DFT results

crystal, symmetry, system, theory, remark, result
Al6As5N, P31m, -, PBEsol, -, theoretical energy gap 0.7 eV
LiBSnO4, I-4, -, HSE06, -, formation energy from the elements -2.1 eV per atom
orthorhombic GeHfMo, Pnma, "+1% biaxial strain in the (010) plane, other dimensions held", HISS, -, density of states N(E) averaged over approximately E_F ± 0.4 eV 0.303 states/eV per atom; energy relative to the unstrained structure 4.753 meV atom⁻¹; average in-plane stress (tensile positive) 4.444 GPa
cubic CuTi3, Pm-3n, -, N12, without LO-TO splitting, ω_max(Γ) 293 1/cm
rhombohedral CdSe2Te3Zn4, R3m, -, PBEsol, without LO-TO splitting, ω_max(Γ) 228 1/cm
orthorhombic AlGaLiSc, Pmmm, -, AM05, -, density of states N(E) averaged over approximately E_F ± 0.2 eV 0.495 states/eV per atom; Fermi-surface average of v_F 4.972 10⁵ m/s
orthorhombic scandium orthoarsenate, Pbcn, -, r2SCAN, -, mean clamped-ion dielectric constant 4.198; long-wavelength index of refraction (isotropic average) 2.049
trigonal CsF6SnTl, P312, -, PBEsol, -, incompressibility 16 GPa
triclinic Ag2Cd2K2SSe3, P1, -, optB88-vdW, -, volume 27 Å³/atom
Cu2GaAlO4, P-6m2, -, r2SCAN, -, lattice constant a 2.905 Å; unit-cell edge length c 22.75 Å; ρ 5.748 g/cc; mean distance to the closest neighbouring atom 1.878 Å
monoclinic ClSeTl3, C2/m, -, r2SCAN+rVV10, -, directional harmonic mean hole mass ⟨1/m_h*⟩⁻¹ 0.418 m_0
tetragonal Cu2GaMg, P4/mmm, -, HSE06, -, lowest optical phonon frequency at Γ (imaginary shown as negative) 78.44 1/cm